DFT results

Formula & Symmetry & System & Functional & Remark & Result \\
\hline
Rb4KF5 & I4/m & (100) surface, 8.8 Å film & HISS & - & electron affinity (EA) 0.5 eV \\
sodium calcium phosphide NaCaP & F4̄3m, #216 & (110) slab, 9.5 Å thin film & optB88-vdW & - & electron affinity (EA) 2.8 eV \\
intermetallic Fe₃CoPt₄ & P4/mmm, #123 & (110) slab, 3.8 Å thin film & PBEsol & - & vacuum work function 5.2 eV \\
lanthanum nickel oxide La₂NiO₄ & Cmce, #64 & Sc_La, 12.5% Sc-doped & SOGGA & doubtful: the moment doesn't fit the electron count, so bands are partly filled on this k-mesh & total magnetic moment per cell 5.088 Bohr magnetons; highest spin magnetic moment among all atomic sites 1.317 Bohr magnetons \\